Compound	Symmetry	Case	Method	Remark	Result
alpha-Al2O3	R-3c	Cl on O's site next to Mg on Al's site, in its lowest form at each charge	DFT-HSE06	not checked against measurements	algebraically smallest eigenvalue of Pij, the elastic dipole tensor, in the 0 charge state (positive if the crystal expands) 16.6 eV; P2 (q = 0), elastic dipole tensor eigenvalue with P1 ≤ P2 ≤ P3 (positive for expansion) 24.8 eV; largest principal value of the elastic dipole tensor in charge state 0 (positive for lattice expansion) 31.9 eV
a-InGaZnO (In:Ga:Zn = 3:2:1)	-	O atom (bonded to 2 In and 1 Ga; 3.20 Å from the defect) at an O vacancy (charge +2; the missing O was bonded to 4 In; nearest metals In at 2.4 Å, In at 2.4 Å, In at 2.6 Å, In at 2.7 Å and Ga at 3.3 Å)	DFT-r2SCAN	not checked against measurements; a learned potential made the glass; includes a lasting rearrangement of the glass; without the cell's charged background, about 0.2 eV higher per unit of positive charge; with the core hole its sign may differ	O 1s binding energy shift in the initial-state approximation, relative to the O mean in the pristine film 0.00 eV; initial-state chemical shift of the O 1s XPS binding energy from the same atom's defect-free value -0.12 eV
a free-standing (-111) film of 5 cation layers cut from monoclinic (P21/c) Hf0.5Zr0.5O2	-	Hf and Zr in alternate planes, with 4 HF taken up on each face per 44 Å² cell	r²SCAN+rVV10	not checked against measurements	surface stress fxx (x along the 6.73 Å cell edge, tensile > 0) -0.36 N/m; surface stress component perpendicular to the 6.73 Å axis (positive in tension) -0.57 N/m; absolute value of the shear surface stress τxy with x parallel to the 6.73 Å lattice vector 0.18 N/m
α-cristobalite SiO2(101) with 4.9 single silanols per nm²	-	band of the O-H stretch of OH bonded to Hf (the higher in wavenumber of 2 such; one mode per cell) at the reacting site after the step Hf-O-H* + Ti(OMe)4 → Hf-O-Ti(OMe)3* + MeOH (earlier: HfCl4 binds at O-H and loses Cl as HCl, then H2O replaces the grafted group's Cl with OH, releasing HCl (three times)), 1.6 nm² cell	DFT-PBEsol	such values missed their lab check in r2SCAN+rVV10; the product may have lower forms	ω_harm 3785 cm⁻¹
Ir(100) with adsorbed CF₃C(O)₂CHC(CF₃)O	-	-	r²SCAN+rVV10//rev-vdW-DF2	the same calculation in rev-vdW-DF2 missed its lab check	energy of formation from H₂O(g), CH₄(g), HF(g) and H₂(g) 8.98 eV
gaseous GeCl2I2	-	name: dichlorodiiodogermane	binary-encounter-Bethe (BEB) theory on G0W0 levels//ωB97X-D3(BJ)	this method missed its lab check	maximum total electron ionization cross section σ_max 20.4 Å²
clean (001)-oriented C54 TiSi₂ surface	-	surface Ti atom (bonded to 7 Si, and to C of the adsorbate; level with the adsorbate-free surface's top heavy atom) beside intact adsorbed BMe3, 0.64 nm⁻² coverage	r²SCAN on r²SCAN+rVV10 geometries	the thin slab distorts; the surface is metastable, as it has a lower form; a bond of the surface opens	ground-state Bader charge of Ti 1.26 e; Bader charge on Ti in the core-hole state, including the charge of the hole 0.86 e
in-plane Co diffusion in the Σ5 (310)/[001] symmetric tilt GB of BCC Nb	-	-	DFT-r2SCAN	this method missed its lab check; metastable, as the host can rebuild around the defect	E_seg relative to the most stable bulk Nb site (negative = bound) -0.11 eV
the aqueous cleavage of the Zr-N bond of Zr(OH)3-NHZr(OH)3 (a cluster model of the oxidised surface of a nitride of Zr) by HF	-	3 further explicit waters, etchant at 1 mol/L, a path on which the metal first binds the new group	ωB97M-V/C-PCM//B3LYP-D4	this method missed its lab check; the change with temperature is unreliable; the metal has fewer neighbors than in many solids, so may react far more easily than its film; the metal may hold too few waters; ωB97M-V's barriers on metals are below measured ones; forms with a further bridge, which can be much lower, were left out	lg(k/s⁻¹) per bond from Eyring theory at 80 °C and c(etchant) = 1 mol/L 2.3
aqueous oxidation of the Ge-Ge bond of GeH3-GeH3 (a cluster model of germanium) by peracetic acid with HF	-	one-step oxidation mechanism, with 3 additional explicit waters, etchant as a preformed complex at 1 M	ωB97M-V/C-PCM//B3LYP-D4	this method missed its lab check; B3LYP-D4 and ωB97M-V disagree, so the saddle may be misplaced; probably too high, as this functional overestimates saddles with a long O-O bond; ωB97M-V's barriers for Ge and SiGe are far above those from measured etch rates	overall free-energy barrier ΔG‡ (25 °C, largest climb from the reactants or any earlier minimum) 171.4 kJ/mol; lg(k/s⁻¹) per bond from Eyring theory at 25 °C and c(preassociated etchant) = 1 mol/L -17.2
O/Mo(110) (2×1), θ = 0.5 ML, threefold-hollow adsorption	-	one impact of a neutral 50 eV Ar atom, at normal incidence onto a 0 K slab, aimed 0.1 Å from the highest Mo, flight line 1.77 Å from O (height 1.1 Å above the top) and 1.78 Å from O (height 1.1 Å above the top)	r²SCAN molecular dynamics	not checked against measurements; one trajectory, not a mean	outgoing kinetic energy of the scattered argon projectile 14.31 eV; E_out/Ein for reflected Ar 28.6 %; polar exit angle θf of scattered Ar, measured from the normal 39 deg; total scattering angle of reflected Ar with respect to the incident beam direction 141 deg
reaction Ni(iPr-amd)2* → Ni(iPr-amd)* + iPr-amd* on Al/Ni-terminated NiAl(110) precovered with 8.5 H per nm²	-	1.64 nm² cell, iPr-amd: N,N'-diisopropylacetamidinate	RPBE//rev-vdW-DF2	the barrier may be far too high, as the path may not begin at the reactant's lowest pose; the surface itself rearranges; the clean surface was searched harder than the layer; DFT didn't follow the whole path; it binds differently on the clean surface	ΔΔE_TS (covered − clean, each vs. gas phase) 0.75 eV
Al₂MgO₄ spinel	-	interstitial ruthenium atom (Ruᵢ)	DD-RSH-CAM	the guest may have taken a host atom's site	nearest-neighbour Ru–O distance, charge state +4 1.93 Å
alpha-quartz GeO2	P3121	S migration by the interstitial mechanism, path: the lowest for long-range travel along one line, charge 0	DFT-r2SCAN	a rival form or path lies close; not checked against measurements	energy barrier to migration with the cell volume changed hydrostatically by -1.5% 1.001 eV; energy barrier to migration with the cell volume changed hydrostatically by +1.5% 1.061 eV; diffusion barrier at -2% equibiaxial strain in the (001) plane 0.879 eV; diffusion barrier at +2% equibiaxial strain in the (001) plane 1.184 eV; diffusion barrier for the most favourable orientation under uniaxial [100] loading, strain -1% 1.023 eV; diffusion barrier for the most favourable orientation under uniaxial [100] loading, strain +1% 1.087 eV
amorphous In-Zn-O with In:Zn = 1:2	-	O atom (bonded to 4 Zn; 3.14 Å from the defect) at an O vacancy with one H 3.9 Å away (charge -1; as H on metal; the missing O was bonded to 1 In and 3 Zn; the metals nearest to the vacant site are In at 1.7 Å, Zn at 1.8 Å, In at 2.4 Å, In at 2.5 Å and Zn at 3.2 Å)	DFT-r2SCAN	not checked against measurements; a learned potential made the glass; it may ionize in a larger cell; metals trap two of the electrons, and in HSE06 such forms are almost never as stable as charge +1; includes a lasting rearrangement of the glass; without the cell's charged background, about 0.2 eV higher per unit of positive charge; with the core hole its sign may differ	O 1s binding energy shift in the initial-state approximation, relative to the O mean in the pristine film -0.13 eV; initial-state chemical shift of the O 1s XPS binding energy from the same atom's defect-free value 0.05 eV
bare MgO (100) substrate	-	F atom (in FN; bonded to N, and to Mg of the surface) of reacted NF3 (split into FN (on Mg and O) and 2 × F (on Mg)), 0.71 nm⁻² coverage	r²SCAN on r²SCAN+rVV10 geometries	other products may be lower; less sure, as electrons probably drifted into a level that the hole pulls down	Bader charge on F in the core-hole state, including the charge of the hole 0.07 e; Bader electrons gained by the adsorbate upon core-hole creation (overestimates the charge transfer) 0.37
a-InGaZnO (In:Ga:Zn = 1:2:1)	-	nearest metal to an H on metal at an O vacancy holding one H (charge -1; with two electrons trapped on metals)	DFT-r2SCAN	such values missed their lab check; a learned potential made the glass; some sites may ionize in a larger cell; some sites include a lasting rearrangement of the glass; most sites are probably less stable than at charge +1	⁶⁷Zn QCC magnitude (C_Q), avg. of 9 sites where the metal is Zn 17.9 MHz; ⁶⁷Zn NMR quadrupolar coupling magnitude abs(C_Q), lowest of 9 Zn sites 8.0 MHz; largest absolute ⁶⁷Zn quadrupole coupling constant C_Q among 9 sites occupied by Zn 27.3 MHz; standard deviation (1σ) of the magnitude of the ⁶⁷Zn quadrupolar coupling constant C_Q over 9 Zn sites 6.3 MHz; mean abs(C_Q) of ⁶⁷Zn over 5 sites coordinated by 3 O and 1 H 18.6 MHz; mean abs(C_Q) of ⁶⁷Zn over 4 sites coordinated by 4 O and 1 H 17.1 MHz
cubic Ge	Fd3̄m, #227	cleavage along the (111) plane, cut across the 2.46 Å interlayer gap	DFT-r2SCAN	on a k-mesh that may miss the band edges	calculated band gap at a rigid opening of 0.15 Å 0.24 eV; calculated band gap at a rigid opening of 0.3 Å 0.18 eV; calculated band gap at a rigid opening of 0.45 Å 0.12 eV; calculated band gap at a rigid opening of 0.6 Å 0.06 eV; calculated band gap at a rigid opening of 0.8 Å 0.00 eV; calculated band gap at a rigid opening of 1.05 Å 0.00 eV
Si(100)-(2×1) slab fully I-capped at the dimers, one I per dimer atom	-	etch step (*Si)2(*SiI)SiI → the surface without it + SiI2(g) (SiI2 leaving, with its neighbour's I), 1.18 nm² slab cell	r²SCAN+rVV10	includes the strain of a crowded layer; the saddle may be that of another motion	zero-point-energy contribution to the activation barrier -0.10 eV
gaseous SiF2(OH)2	-	name: difluorodihydroxysilane	binary-encounter-Bethe (BEB) theory on G0W0 levels//ωB97X-D3(BJ)	this method missed its lab check	maximum total electron ionization cross section σ_max 8.24 Å²
SiH₃Cl* → SiH₃* + Cl* over RuSi(110) in the CsCl structure type, Ru/Si-terminated, carrying 6.2 CO/nm²	-	slab cell with a surface area of 0.97 nm²	harmonic transition-state theory on rev-vdW-DF2	this method missed its lab check on clean surfaces' barriers; it may split as it lands	log₁₀ of the forward rate constant kf (s⁻¹) at 200 °C 3.9; log₁₀ of the forward rate constant kf (s⁻¹) at 300 °C 5.4; log₁₀ of the forward rate constant kf (s⁻¹) at 400 °C 6.4
decomposition of CH₃OH* to CH₃O* + H* on the (101̄5) surface of ruthenium precovered with ethylbenzene at 1.8 molecules per square nanometer	-	1.69 nm² cell, PhEt: ethylbenzene	rev-vdW-DF2	this method missed its lab check on clean surfaces' barriers	activation energy (Ea) relative to the adsorbed reactant state 0.34 eV; reverse barrier referenced to the products adsorbed separately 1.41 eV
Zn segregated to the coincidence interface between Mo(110) and body-centered cubic Ta(110)	-	area per solute 0.63 nm², surface cell ratio 9:8, relative rotation 19.5°, residual Ta strain 1.1% / 1.1%	DFT-PBEsol	the same calculation in r2SCAN missed its lab check; an idealized interface, with no sites tried inside the Ta; an atom of the conductor has entered the other material	ΔW_sep per solute atom (Rice-Wang), solute on the Ta fracture surface, negative for embrittlement -1.56 eV
amorphous In-Ga-Zn oxide (In:Ga:Zn = 2:1:2)	-	Zn atom (bonded to 4 O and 1 H; to 4 O without the defect; 2.05 Å from the defect) at interstitial H (charge -1; as H on metal; nearest metals Zn at 1.7 Å, Ga at 2.0 Å, Zn at 2.0 Å, Ga at 3.1 Å and Zn at 3.2 Å)	HSE06 on r²SCAN geometries	such values missed their lab check; a learned potential made the glass; usually not the lowest form at this charge	⁶⁷Zn NQCC (C_Q) 19.3 MHz
amorphous Ga-Zn-O with Ga:Zn = 2:1	-	O atom (bonded to 1 Ga and 3 Zn; 3.03 Å from the defect) at an O vacancy (charge 0; the missing O was bonded to 2 Ga and 2 Zn; nearest metals Zn at 1.6 Å, Zn at 1.6 Å, Ga at 1.9 Å, Ga at 2.5 Å and Ga at 3.5 Å)	LAK on r²SCAN geometries	such values missed their lab check; a learned potential made the glass	¹⁷O quadrupole coupling constant (C_Q) -1.40 MHz
a-InGaZnO (In:Ga:Zn = 3:1:2)	-	O atom (bonded to 2 In and 2 Zn; 2.61 Å from the defect) (the higher in coupling of 2 such) at interstitial H (charge -1; as H on metal; nearest metals In at 1.9 Å, In at 2.0 Å, Zn at 2.3 Å, Zn at 2.8 Å and In at 3.2 Å)	DFT-r2SCAN	such values missed their lab check; a learned potential made the glass; usually not the lowest form at this charge	¹⁷O quadrupole coupling constant (C_Q) 2.85 MHz; asymmetry parameter of the nuclear quadrupole interaction 0.44
cubic NTa	Fm3̄m, #225	unsupported Ø 0.59 nm nanowire with [110] axial orientation, made, 8 atoms per unit cell, composition Ta₄N₄	PBEsol on rescaled r²SCAN geometries	-	N(EF) 0.189 states/(eV atom)
the aqueous cleavage of the In-N bond of In(OH)2(H2O)-NH2 (a cluster model of InN) by HBr	-	3 further explicit waters, etchant at 1 mol/L, its parts already together, a path on which the metal first binds the new group	LC-ωPBE-D3(BJ)/SMD//B3LYP-D4	this method missed its lab check; the metal has fewer neighbors than in many solids, so may react far more easily than its film; the metal may hold too few waters; ωB97M-V's barriers on metals are below measured ones	overall free-energy barrier ΔG‡ (25 °C, largest climb from the reactants or any earlier minimum) 48.3 kJ/mol; lg(k/s⁻¹) per bond from Eyring theory at 25 °C and c(preassociated etchant) = 1 mol/L 4.3
3C-CSi	-	nitrogen–vacancy complex (NC–VSi), 3C polytype, charge -1, spin 1, about C3v symmetry, nucleus: Si with 4 C at 1.82 to 1.91 Å, 1.82 Å from the atom with the most spin, mean of 3 alike	PBEsol on HSE06 geometries	-	integrated spin magnetization in the atom's Voronoi volume 0.008 electrons
CoF₂(110) facet	-	reaction Co(acac)* + F* → Co vacancy + CoF(acac)(g) at a top Co atom (originally bonded to 5 F), 1.25 nm² slab cell	HSE06-D3(BJ)//r²SCAN+rVV10	not checked against measurements	energy change on desorption of the etch product 3.95 eV
amorphous Ga-Zn-O with Ga:Zn = 5:1	-	Zn atom (bonded to 4 O; 3.64 Å from the defect) at interstitial H (charge -1; as a hydroxyl; nearest metals Ga at 2.3 Å, Ga at 2.3 Å, Zn at 3.0 Å, Ga at 3.0 Å and Ga at 3.1 Å)	LAK on r²SCAN geometries	such values missed their lab check; a learned potential made the glass; the structure isn't a minimum in HSE06; metals trap two of the electrons	⁶⁷Zn NQCC (C_Q) 23.6 MHz
wurtzite GaN	P63mc	Cd on Ga's site next to Mn on Ga's site, charge +1, spin 1, about Cs symmetry	r²SCAN on HSE06 geometries	-	total net spin on cadmium atoms 0.01 electrons; total net spin on gallium atoms 0.11 electrons; total net spin on manganese atoms 1.96 electrons; total net spin on nitrogen atoms -0.07 electrons